crystal & method & remark & Dy–neighbour distance averaged over the 8 closest atoms [Å] \\
\hline
M'-DyTaO₄ & DFT (PBEsol) & not the ground state & 2.362 \\